Calculated properties

With a fit to the RPA's screening (on r2SCAN's bands), we obtain for Sb2Br5Cl [P1] an inverse screening length of 1.12 Å⁻¹.
With a fit to the RPA's screening (on r2SCAN's bands), we obtain for wurtzite ZnS an inverse screening length of 1.29 Å⁻¹.